Calculated properties

monoclinic HfNbSe2Te2 (C2/m), +0.5% equibiaxial strain in (100)
functional: r2SCAN+rVV10
d_max from Nb to its first coordination shell: 2.812 angstrom
strain perpendicular to the (100) plane: -0.327 %

TaNb10 (C2/m), at 10 GPa
functional: r2SCAN meta-GGA
d_max from Nb to its first coordination shell: 2.827 angstrom
volume strain εV: -5.031 %